Calculated properties

With MACE-MPA-0 (machine-learned potential), we obtain for Ti₅WMn₄ (#123) an elastic stiffness constant C44 of 42.60 GPa, a νH of 0.359, a speed of sound (longitudinal, polycrystalline) of 5.487 km s⁻¹, a transverse elastic wave velocity in the polycrystal of 2.571 km s⁻¹ and a θD^el of 359.1 K.
Calculations on HfPd₂Cu (#139) with SevenNet-0 (machine-learned potential) yield an elastic stiffness constant C44 of 42.47 GPa, a νH of 0.416, a speed of sound (longitudinal, polycrystalline) of 4.088 km s⁻¹, a transverse elastic wave velocity in the polycrystal of 1.553 km s⁻¹ and a θD^el of 209.4 K.
With PET-OMat-S (machine-learned potential), we obtain for MgBePbGeP₄ (#82) an elastic stiffness constant C44 of 47.37 GPa, a Γ-point frequency of the computational cell's topmost phonon branch of 539.9 cm-1, an enthalpy of mixing ΔH_mix from the I4̄ end members MgBePb₂P₄ and MgBeGe₂P₄ of -14.85 meV per atom, a νH of 0.264, a speed of sound (longitudinal, polycrystalline) of 5.171 km s⁻¹ and a transverse elastic wave velocity in the polycrystal of 2.929 km s⁻¹.
With EAM (force field), we obtain for FeCo₅Pd₂ (#156) an elastic stiffness constant C44 of 51.70 GPa, a νH of 0.354, a speed of sound (longitudinal, polycrystalline) of 5.078 km s⁻¹, a transverse elastic wave velocity in the polycrystal of 2.412 km s⁻¹ and a θD^el of 350.3 K.
Calculations on TiNbMo (#156) with PET-OMAD-S (machine-learned potential) yield an elastic stiffness constant C44 of 60.76 GPa, a νH of 0.364, a speed of sound (longitudinal, polycrystalline) of 5.284 km s⁻¹, a transverse elastic wave velocity in the polycrystal of 2.443 km s⁻¹ and a θD^el of 323.9 K.
With MACE-MPA-0 (machine-learned potential), we obtain for Sc₂InS (#166) an elastic stiffness constant C44 of 56.20 GPa, a νH of 0.265, a speed of sound (longitudinal, polycrystalline) of 5.336 km s⁻¹, a transverse elastic wave velocity in the polycrystal of 3.018 km s⁻¹ and a θD^el of 361.8 K.
With Stillinger-Weber (force field), we obtain for Hg₂SSe (#122) an elastic stiffness constant C44 of 25.84 GPa, a νH of 0.340, a speed of sound (longitudinal, polycrystalline) of 3.313 km s⁻¹, a transverse elastic wave velocity in the polycrystal of 1.632 km s⁻¹ and a θD^el of 182.8 K.
With PET-MAD-S 1.6 (machine-learned potential), we obtain for Ca₂LaZn₃ (#123) an elastic stiffness constant C44 of 27.49 GPa, a νH of 0.259, a speed of sound (longitudinal, polycrystalline) of 3.813 km s⁻¹, a transverse elastic wave velocity in the polycrystal of 2.175 km s⁻¹ and a θD^el of 245.9 K.
With PET-OMat-S (machine-learned potential), we obtain for Rb₂AgCoCl₆ (#164) an elastic stiffness constant C44 of 0.37 GPa and a νH of 0.345.
Calculations on IrNi₂Ge₂Si (#99) with MACE-MPA-0 (machine-learned potential) yield an elastic stiffness constant C44 of 39.58 GPa, a νH of 0.373, a speed of sound (longitudinal, polycrystalline) of 4.371 km s⁻¹, a transverse elastic wave velocity in the polycrystal of 1.966 km s⁻¹ and a θD^el of 274.7 K.
With PET-MAD-S 1.6 (machine-learned potential), we obtain for Ba₄In₃GaBi₄ (#156) an elastic stiffness constant C44 of 22.80 GPa, a Γ-point frequency of the computational cell's topmost phonon branch of 136.5 cm-1, an enthalpy of mixing ΔH_mix from the P3m1 end members BaGaBi and BaInBi of 2.330 meV per atom, a νH of 0.305, a speed of sound (longitudinal, polycrystalline) of 2.770 km s⁻¹ and a transverse elastic wave velocity in the polycrystal of 1.468 km s⁻¹.
Calculations on Sc₂HfRu₃ (#123) with MACE-MPA-0 (machine-learned potential) yield an elastic stiffness constant C44 of 48.55 GPa, a νH of 0.296, a speed of sound (longitudinal, polycrystalline) of 5.167 km s⁻¹, a transverse elastic wave velocity in the polycrystal of 2.783 km s⁻¹ and a θD^el of 361.3 K.